Computed values

Task: estimate the r²SCAN on r²SCAN+rVV10 geometries result for a surface Al atom (bonded to 4 O; 3.0 Å below the adsorbate-free surface's top heavy atom) beside the adsorbed product of the step O-H* + InMe3 → O-InMe2* + CH4 on Al2O3 (amorphous, 7.2 surface OH per nm²) (adsorbed at an areal density of 0.90/nm²) (remark: one small patch, and a learned potential made the glass; the surface is metastable, as it has a lower form; the product may have lower forms).
Answer: ground-state partial charge on Al from Bader analysis 2.48 e and Bader atomic charge q(Al) in the core-hole final state, hole charge counted 2.94 e